First-principles data

* NaScS₂O₈ in P3̄m1: LDA (remark: without LO-TO splitting) highest zone-center phonon frequency 1297 cm⁻¹
* In₃AlAs₄ in P4̄3m: HISS computed band gap 1.3 eV
* rock-salt InP in Fm3̄m: r²SCAN density of states within about 0.2 eV of the Fermi level 0.504 states/eV per atom, mean Fermi velocity 7.079 10⁵ m/s
* Ti₂CuIn in P4/mmm: SevenNet-l3i5 (machine-learned potential) bulk modulus 108 GPa
* NaZnCdGaO₄ in I4̄: MACE-MPA-0 (machine-learned potential) formation energy -1.7 eV per atom
* SnPbZn2SeTe3 in Pm: HSE06 density 6.069 g/cm³, mean distance to the nearest neighbour 2.697 Å, lattice constant a 7.384 Å, lattice constant b 4.260 Å, lattice constant c 8.347 Å, β of the conventional cell 106.9 °
* Li₃GaP₂O₈ in C2/m: GGA-PBEsol computed smallest direct gap 4.452 eV
* ZrMoSe3Te in P3m1: r2SCAN+rVV10 (remark: without LO-TO splitting) highest zone-center phonon frequency 298 cm⁻¹
* Ba₂PbS₃ in P3̄m1: WC computed band gap 1.9 eV
* NaBrF₂ in P6₃/mmc: r²SCAN (remark: without LO-TO splitting) highest zone-center phonon frequency 519 cm⁻¹
* Gd₂Si₂O₇ in C2/m: rigid-ion Morse (force field) (remark: without LO-TO splitting) highest zone-center phonon frequency 977 cm⁻¹
* c-Zr₃N₄ in I4̄3d, +1% biaxial (110) strain at constant perpendicular cell length: HSE06 (remark: without LO-TO splitting) highest zone-center phonon frequency 681 cm⁻¹